Simulation summary

interstitial oxygen at the (221)[1-10] Σ9 symmetric tilt grain boundary of CsCl-type RuAl, one impurity atom per 0.80 nm² | DFT (PBEsol) (remark: not checked against measurements) | Rice-Wang change in the work of separation per solute atom (negative if embrittling) (solute at its most stable site on either fracture surface): -0.97 eV
gas-phase reaction VEt4 → VHEt3 + C2H4 | CCSD(T)//PBE0-D3(BJ) (remark: not checked against measurements) | reaction enthalpy at 298 K: 132.0 kJ/mol
Ru(cyclo-CH2CHCHCHCHCH)(C6H6) adsorbed on the Ru(0001) surface | optB88-vdW//rev-vdW-DF2 (remark: the same calculation in rev-vdW-DF2 missed its lab check) | formation energy (against Ru(s), CH4(g) and H2(g)): 10.32 eV
rutile titanium(IV) oxide, substitutional Ag impurity at the Ti site (Ag_Ti), spin state with total moment 0 μB for defect charge -1 and 1 μB for defect charge -2, metastable form of the defect at charge -2 | DD-r²SCAN (remark: the spin is unsure; a lower electronic state was found; depends on the cell's size; such values missed their lab check) | relaxation energy (charge -1, from the geometry of charge -2): 0.96 eV | Huang Rhys factor (charge -1, from the geometry of charge -2): 22 | effective phonon energy (charge -1, along the -1/-2 configuration coordinate): 36 meV | relaxation energy (charge -2, from the geometry of charge -1): 1.07 eV | Huang Rhys factor (charge -2, from the geometry of charge -1): 33 | effective phonon energy (charge -2, along the -1/-2 configuration coordinate): 27 meV
aqueous [VF(H2O)5]²⁺, octahedral, triplet | ωB97M-V/SMD//B3LYP-D4 with 12 explicit outer waters | total intrinsic atomic orbital charge on the outer waters: 0.81 e
clean ruthenium (0001) versus OH-terminated amorphous HfO2 (6.7 OH/nm²), initial uptake of (ethylcyclopentadienyl)(pyrrolyl)ruthenium with no inhibitor, precursor pressure at the surface 10 Pa | transition-state theory on optB88-vdW//r²SCAN+rVV10 (no better than guessing on published processes) (remark: r2SCAN+rVV10 missed its lab check on sticking probabilities; first steps on ideal surfaces, not a film's selectivity; one patch of a glass that a learned potential made; this approach missed its lab check on selectivity; uptake on HfO2 may be too high; uptake on Ru(0001) may be too high) | log10 of the uptake rate on Ru(0001) over that on HfO2 (150 °C): 0.0
monoclinic HfO2(001) on amorphous SiO2, Si atom (bonded to 4 O at 1.59 to 1.69 Å; 5.5 Å from the defect's centre; 1.2 Å into the amorphous SiO2 from the interface) at interstitial H (charge +1; 0.4 Å into the amorphous SiO2 from the interface) in a stack | PBEsol ΔSCF on HSE06 geometries (remark: atoms' shifts narrowly missed their lab check; one small model of the interface; the frozen core made Si's shifts 12% too large in test molecules) | core-level Si 2p binding-energy shift (relative to the same atom without the defect): 0.22 eV | initial-state part of the Si 2p shift (relative to the same atom without the defect): 0.22 eV | final-state (screening) part of the Si 2p shift (relative to the same atom without the defect): 0.00 eV
hydroxylated monoclinic HfO2(-111), with 2.3 terminal OH and 2.3 bridging OH per nm², C atom (in C5H6HfO; bonded to H, 2 C and Hf; one of 5 alike) of the adsorbed product of the step (O)2Hf(C5H5)(NMe2)* + H2O → (O)2Hf(C5H5)(OH)* + HNMe2 (earlier: HfCp(NMe2)3 binds at O-H and loses NMe2 as HNMe2, then the grafted group loses NMe2 as HNMe2 to another O-H), coverage 0.76 per nm² | r²SCAN ΔSCF on r²SCAN+rVV10 geometries (remark: its lab check passed, but had no case like this; the product may have lower forms) | core-level C 1s binding energy (from the vacuum level of the adsorbate-free surface, calibrated to one measured line): 289.74 eV
neutral K atom interacting with a neutral V atom in vacuum, spin treatment: unrestricted, state: lowest found | scalar-relativistic PBE0 (remark: unlike r2SCAN's) | net number of unpaired spins (2 Å apart): 4 | net number of unpaired spins (2.2 Å apart): 4
amorphous InGaZnO4 of low density (5.53 g/cm³), O atom (bonded to 2 In and 1 Ga; 2.87 Å from the defect) at interstitial H (charge -1; as a hydroxyl; nearest metals Ga at 2.6 Å, Ga at 2.7 Å, Zn at 2.8 Å, In at 2.9 Å and In at 3.0 Å) | r2SCAN meta-GGA (remark: such values missed their lab check; a learned potential made the glass; metals trap two of the electrons, and in HSE06 such forms are almost never as stable as charge +1; includes a lasting rearrangement of the glass) | quadrupole coupling C_Q of ¹⁷O: 4.91 MHz | field-gradient asymmetry η: 0.47
gas-phase dissociative electron attachment e⁻ + ZrCl2(NEt2) → ZrCl(NEt2) + Cl⁻ | ωB97M-V//ωB97X-D3(BJ) (remark: not checked against measurements; a ground state's spin is unsure) | thermochemical threshold energy at 0 K: 1.88 eV
reaction SiClN(CH3)2* → N(CH3)2* + SiCl* on Si-terminated PtSi(011) (axes b < a < c) | RPBE//rev-vdW-DF2 | activation barrier from the adsorbed reactant: 0.62 eV